r²SCAN+rVV10 run on Cu2 Se2 Sn1 Te2 Zn1 (311̄) (space group C2) finished: specific surface energy = 0.52 J/m²
r²SCAN run on B3 Sc1 Ta1 (space group Cmcm) finished: calculated band gap = 0.00 eV
r²SCAN run on Ca4 Cu1 Pd3 (space group Pmm2), S at an interstitial site (Sᵢ) finished: ΔM_tot of the cell on adding one S atom = 0.00 μB
r²SCAN run on Ba5Ir4VO18 (space group P1) (remark: the magnetic order is undecided) finished: maximum local magnetic moment = 0.95 μB, volume magnetization μ_0M = 0.03 T, energy advantage of parallel spin alignment over the best alternative arrangement = -39 meV per magnetic atom
r²SCANh run on ZnSc11W12O48 (space group P1) (remark: the magnetic order is undecided) finished: maximum local magnetic moment = 0.41 μB, volume magnetization μ_0M = 0.01 T, energy advantage of parallel spin alignment over the best alternative arrangement = -17 meV per magnetic atom
r²SCAN+rVV10 run on Al1 Cu5 Pd4 (space group R3̄m) finished: magnetic moment = 0.00 μB per atom
r²SCAN run on Al1 Ga3 Mn3 Pd9 (space group P4/mmm) (remark: the magnetic order is undecided) finished: magnetic moment = 0.84 μB per atom
r²SCAN, against HSE06's band edges run on mullite-type Bi₂Al₄O₉, Fe incorporated on the Al sublattice (Fe(Al)) finished: donor level below the CBM = 3.36 eV, E_A − E_V = 3.67 eV, deepest defect energy level (above the VBM or below the CBM, whichever is closer) = 0.73 eV